{"compound": "reorganized amorphous Al2O3 surface with fluorine after HF adsorption to a coverage of 7.2 nm⁻²", "system": "removal of one surface atom as AlF3(g), 1.11 nm² cell", "method": "RPBE//r2SCAN+rVV10", "remark": "not checked against measurements; a rebuilt layer, which a real surface needn't reach; an upper bound; one patch of a glass that a learned potential made", "removal energy at the easiest site found, with any ligands taken from the surface [eV]": 2.19}
{"compound": "initially bare Cu(100), after adsorbing 11.8 N per nm²", "system": "removal of one surface atom as Cu(g), 1.01 nm² cell", "method": "r2SCAN+rVV10", "remark": "not checked against measurements; an upper bound; the slab may be too thin", "removal energy at the easiest site found, with any ligands taken from the surface [eV]": 4.47}